Computed values

formula  space group  system  theory  result  measured
TiW<sub>2</sub>ZrSi<sub>4</sub>  Pmm2  -  GGA-PBE  density 8.121 g/cm³; mean distance to the nearest neighbour 2.601 Å; lattice constant a 3.022 Å; lattice constant b 8.011 Å; lattice constant c 5.229 Å; mean distance from the Zr site to its 12 nearest neighbours 2.890 Å  -
SnGe<sub>2</sub>Te<sub>3</sub>  P4/mmm  -  r²SCAN  density 6.245 g/cm³; mean distance to the nearest neighbour 3.010 Å; lattice constant a 4.331 Å; lattice constant c 18.34 Å; mean distance from the Te site to its 6 nearest neighbours 3.060 Å  -
CsScCl<sub>4</sub>  R-3m  -  GGA-PBEsol  density 3.120 g/cm³; mean distance to the nearest neighbour 2.700 Å; lattice constant a 4.792 Å; lattice constant c 25.66 Å; mean distance from the Sc site to its 8 nearest neighbours 2.705 Å  -
Mg5Zn3Se6Te2  P1  P1 order with 50% unlike pairs  LDA  density 4.263 g/cm³; mean distance to the nearest neighbour 2.495 Å; lattice constant a 7.931 Å; lattice constant b 7.954 Å; lattice constant c 8.347 Å  -
GaAlN2  P3m1  -  GGA-PBE  density 4.623 g/cm³; mean distance to the nearest neighbour 1.922 Å; lattice constant a 3.172 Å; lattice constant c 5.143 Å; mean distance from the Ga site to its 4 nearest neighbours 1.959 Å  -
SnGeSiSe<sub>6</sub>  Cc  -  r²SCAN  density 4.468 g/cm³; mean distance to the nearest neighbour 2.345 Å; lattice constant a 13.52 Å; lattice constant b 13.63 Å; lattice constant c 6.211 Å; β of the conventional cell 115.8 °  -
PbSe  P63/mmc  -  rev-vdW-DF2  density 6.608 g/cm³; mean distance to the nearest neighbour 2.982 Å; lattice constant a 5.165 Å; lattice constant c 6.226 Å; shortest distance from Pb to another atom 2.982 Å  PbSe (rock salt, Fm-3m): density = 8.26 g/cm³
ordered Ga<sub>0.875</sub>Al<sub>0.125</sub>As  P-4m2  -  GGA-PBEsol  density 5.099 g/cm³; mean distance to the nearest neighbour 2.451 Å; lattice constant a 4.006 Å; lattice constant c 22.62 Å; mean distance from the As site to its 4 nearest neighbours 2.451 Å  -
VWO<sub>5</sub>  Pmm2  -  GGA-PBE  density 5.779 g/cm³; mean distance to the nearest neighbour 1.830 Å; lattice constant a 3.842 Å; lattice constant b 12.29 Å; lattice constant c 3.831 Å; mean distance from the V site to its 2 nearest neighbours 1.700 Å  -
NbTaTi<sub>2</sub>Si<sub>4</sub>  Pmmm  -  r²SCAN  density 6.627 g/cm³; mean distance to the nearest neighbour 2.576 Å; lattice constant a 3.567 Å; lattice constant b 4.514 Å; lattice constant c 7.500 Å; mean distance from the Nb site to its 12 nearest neighbours 2.802 Å  -
SiNbN<sub>2</sub>  P3m1  -  GGA-PBE  density 5.556 g/cm³; mean distance to the nearest neighbour 1.841 Å; lattice constant a 2.964 Å; lattice constant c 5.854 Å; mean distance from the Si site to its 4 nearest neighbours 1.780 Å  -
monoclinic Sn4SSeTe2  Pm, monoclinic  -  r²SCAN  density 5.715 g/cm³; mean distance to the nearest neighbour 2.771 Å; lattice constant a 6.511 Å; lattice constant b 4.185 Å; lattice constant c 8.967 Å; β of the conventional cell 90.55 °  -